ωB97X-D3(BJ) run on gas-phase Al(CH3)3 + BH3 ligand-exchange product complex before dissociation into AlH(CH3)2 and BH2CH3, singlet state finished: d(B–C) for the bond formed by the reaction = 1.60 angstrom, Mayer bond order (MBO) of the B–C bond created during the reaction = 1.18
r²SCAN+rVV10 run on the 180° domain wall on (10-10) in wurtzite Ga0.954B0.046N, the zigzag inversion boundary IDB*, one random arrangement of 216 sites (remark: not checked against measurements) finished: γ_DW = 335 mJ/m², average activation energy per unit wall area for moving a flat domain wall by one step = 563 mJ/m²